DFT-r2SCAN gives LiBeH3 in P21 a theoretical smallest valence-to-conduction band separation at the same k-point of 5.74 eV.

DFT-HSE06 gives BaTbCuO2(BO3) in P4bm (remark: 4f levels left out) a theoretical smallest valence-to-conduction band separation at the same k-point of 3.80 eV.

DFT-HSE06 predicts that MgMoO3(SeO3) in P21 has a theoretical smallest valence-to-conduction band separation at the same k-point of 4.67 eV.

DFT-HSE06 gives KSc(CO3)2 in R-3 a theoretical smallest valence-to-conduction band separation at the same k-point of 5.82 eV, a theoretical density of 2.60 g cm⁻³ and a formation energy with respect to competing phases of -118 meV/atom.

DFT-r2SCAN gives EuSi(PO4)2 in R-3 a theoretical smallest valence-to-conduction band separation at the same k-point of 1.91 eV.

DFT-HSE06 predicts that NaNdSe2 in R-3m (remark: 4f levels left out) has a theoretical smallest valence-to-conduction band separation at the same k-point of 3.29 eV.

DFT-HSE06 predicts that Li2SrTiO4 in I-42m has a theoretical smallest valence-to-conduction band separation at the same k-point of 6.51 eV.

DFT-HSE06 predicts that TlFeSe2 in F222 has a theoretical smallest valence-to-conduction band separation at the same k-point of 1.58 eV.

DFT-HSE06 predicts that Sr2ZrGeO6 in I4/m has a theoretical smallest valence-to-conduction band separation at the same k-point of 6.01 eV.

DFT-HSE06 gives NbOI3 in C2 a theoretical smallest valence-to-conduction band separation at the same k-point of 1.57 eV.

DFT-r2SCAN gives Be5CN2 in P63mc a theoretical smallest valence-to-conduction band separation at the same k-point of 4.48 eV.

DFT-PBE predicts that Cs6Cu2F9 in Cm has a theoretical smallest valence-to-conduction band separation at the same k-point of 1.48 eV.

r2SCAN+U gives Li2CoMnO4 in P1 a theoretical smallest valence-to-conduction band separation at the same k-point of 1.42 eV.

DFT-HSE06 predicts that CsAg in Fm-3m has a theoretical smallest valence-to-conduction band separation at the same k-point of 1.35 eV.

Measurements on NaBePO4 (beryllonite, P21/c) find a density of 2.802 g/cm³ (calculated from X-ray cell). DFT-HSE06 gives NaBePO4 in I-4 a theoretical smallest valence-to-conduction band separation at the same k-point of 7.89 eV, a theoretical density of 2.68 g cm⁻³ and a formation energy with respect to competing phases of -70 meV/atom.

r2SCAN+rVV10 predicts that Fe2VF6 in P42/mnm has a theoretical smallest valence-to-conduction band separation at the same k-point of 0.98 eV.